Simulation summary

Compound	Symmetry	System	Functional	Remark	Result
RhSbS3	-	Ir substituting for Rh in a sheet, 1 in 8	DFT (PBEsol)	-	electron affinity 4.74 eV
MnCuIn2S4	I-42m	substitutional thallium on the indium site, 1 in every 8 substituted	MACE-MPA-0 (machine-learned potential)	-	substitution energy 0.17 eV
(010) Al3BNP3 surface	Cm	7.0 Å thick	HSE12	-	computed VBM–CBM gap 2.20 eV
Ge3Si	C2	substitutional aluminum on the silicon site (next to 3 Ge and 1 Si), 1 in every 6 substituted	DFT (PBEsol)	-	substitution energy 0.44 eV
Ni4Pt5Fe4	P-1	neutral missing iron atom, periodic cell with 26 atoms	HISS	doubtful: the cells may be in different spin or electronic states, so their differences needn't come from the stated change	near-Fermi-level density of states (DOS, window half-width ≈ 0.4 eV) 0.271 states/eV per atom; spin polarisation near the Fermi level -23.64 %; total spin moment per cell 34.04 μB; maximum site-projected spin moment 3.592 μB
(010) Al2GaCuRh2Hf3 surface	Amm2	6.2 Å thick	DFT-LDA	doubtful: it includes the strain energy of another functional's geometry	E_surf 2.60 J/m²
Mo2AlC	R3m	(11-20) surface, 4.5 Å film	DFT-LDA	doubtful: it includes the strain energy of another functional's geometry	E_surf 2.90 J/m²
Pt2B	P63/mmc	substitutional zirconium on the platinum site, 1 in every 16 substituted	SOGGA	-	near-Fermi-level density of states (DOS, window half-width ≈ 0.4 eV) 0.420 states/eV per atom
(100) ZnMgO2 surface	Pmma	14.8 Å thick	MACE-MPA-0 (machine-learned potential)	-	E_surf 0.70 J/m²
Hf3Zr3TiN7	I4mm	C substituting for N (site 5 of 7), 14.3% C	mBEEF	-	near-Fermi-level density of states (DOS, window half-width ≈ 0.4 eV) 0.324 states/eV per atom
(11-20) L11-ordered CuAu surface	-	12.7 Å thick	BLYP	-	work function φ 4.16 eV
AlPd5CuLa2	Cm	-	PET-OMat-S (machine-learned potential)	-	volume 19.1 Å^3/atom